Sr2FeF6 (P2_1/c) was studied in r²SCAN+U, where its cell volume per atom equals 15.0 Å³/atom.

Cs3RuBr7 (P4/mbm) was studied in r²SCAN+rVV10, where its cell volume per atom equals 36.3 Å³/atom.

Within r2SCAN, ScCoIrGa (F-43m) is found to have a cell volume per atom of 14.4 Å³/atom.

PdPt4Sb (P-1) was studied in r2SCAN, where its cell volume per atom equals 16.2 Å³/atom.

RbTl3Ce2Se6 (C2/m) was studied in r²SCAN+rVV10, where its cell volume per atom equals 31.3 Å³/atom.

La6Ge2SiTe3 (C2/m) was studied in r²SCAN+rVV10, where its cell volume per atom equals 32.5 Å³/atom.

Within r²SCAN+U+rVV10, FrTi2Cl7 (P2_1/m) is found to have a cell volume per atom of 27.0 Å³/atom.

YSc3Se4 (Cmmm) was studied in r2SCAN, where its cell volume per atom equals 21.3 Å³/atom.

Within r2SCAN, La5Mg (C2/m) is found to have a cell volume per atom of 36.2 Å³/atom.

Within r2SCAN, LiPuN2 (I4_1/amd) is found to have a cell volume per atom of 12.9 Å³/atom.

Within r2SCAN, TlEuMo2O8 (Pbcn) is found to have a cell volume per atom of 16.2 Å³/atom.

Y2Ni3AgGe4 (P-4m2) was studied in r2SCAN, where its cell volume per atom equals 16.6 Å³/atom.